Simulation summary

DFT (r2SCAN) run on Al2Rh3Mo (P4/mmm, no. 123) (remark: doubtful: the average over energy may be far from the value at the Fermi level itself, and can even change the other way) finished: density of states within about 0.2 eV of the Fermi energy = 0.348 states/eV per atom
OFR2 run on ThCr2Si2-type BaPd2As2 (I4/mmm), at 3 GPa finished: density of states within about 0.2 eV of the Fermi energy = 0.429 states/eV per atom
WC run on PbGeSi3 (Imm2, no. 44), in the unit cell of SnGeSi3 finished: density of states within about 0.2 eV of the Fermi energy = 0.038 states/eV per atom
r2SCAN+SOC run on Ag2AuSb4 (C2/m) finished: density of states within about 0.2 eV of the Fermi energy = 0.492 states/eV per atom
HSE12s run on Ni4Pt3Mn (P4/mmm, no. 123), (001) biaxial strain, ε = -0.5% (remark: not the ground state) finished: density of states within about 0.2 eV of the Fermi energy = 0.303 states/eV per atom, spin polarisation near the Fermi level = -35.01 %, largest local spin magnetic moment μ_spin = 4.073 Bohr magnetons
r2SCAN+rVV10 run on AlZnAgSc (F-43m, no. 216) finished: density of states within about 0.2 eV of the Fermi energy = 0.282 states/eV per atom, mean Fermi speed = 8.472 10⁵ m/s
OFR2 run on Y2N (P63mc) finished: density of states within about 0.2 eV of the Fermi energy = 0.919 states/eV per atom
DFT-PBEsol run on Ga5IrNb (P4/mmm, no. 123) finished: density of states within about 0.2 eV of the Fermi energy = 0.482 states/eV per atom
WC run on Au2Cu2AgNi3 (R3m, no. 160) finished: density of states within about 0.2 eV of the Fermi energy = 0.873 states/eV per atom
mTASK run on Y2Ti6N (P-3m1, no. 164), at a pressure of 3 GPa finished: density of states within about 0.2 eV of the Fermi energy = 0.793 states/eV per atom
DFT (LDA) run on CuAg3Co3Pt (P-4m2, no. 115) finished: density of states within about 0.2 eV of the Fermi energy = 1.117 states/eV per atom, spin polarisation near the Fermi level = -73.51 %, largest local spin magnetic moment μ_spin = 1.685 Bohr magnetons
optPBE-vdW run on SnNiPd6 (P4/mmm, no. 123) finished: density of states within about 0.2 eV of the Fermi energy = 1.447 states/eV per atom
SOGGA run on NbZr2S3Te3 (P3m1, no. 156) finished: density of states within about 0.2 eV of the Fermi energy = 0.582 states/eV per atom
hybrid DFT (HSE06) run on Pd6SbTe2 (I4mm, no. 107), (001) biaxial strain, ε = +1% finished: density of states within about 0.2 eV of the Fermi energy = 0.333 states/eV per atom, energy difference ΔE with respect to the unstrained lattice = 1.104 meV/atom, average in-plane stress (tensile positive) = 0.852 GPa
DFT-PBEsol run on Cd3GeO (Pm-3m, no. 221) finished: density of states within about 0.2 eV of the Fermi energy = 0.357 states/eV per atom, elastic stiffness coefficient c11 = 103.6 GPa, elastic stiffness coefficient c12 = 65.97 GPa, elastic stiffness coefficient c44 = -4.11 GPa
DFT (r2SCAN) run on beta-molybdenum digermanide (I4/mmm, no. 139), +2.4% biaxial (100) strain at constant perpendicular cell length finished: density of states within about 0.2 eV of the Fermi energy = 0.212 states/eV per atom, mean Fermi speed = 3.895 10⁵ m/s, energy difference ΔE with respect to the unstrained lattice = 21.66 meV/atom, average in-plane stress (tensile positive) = 9.116 GPa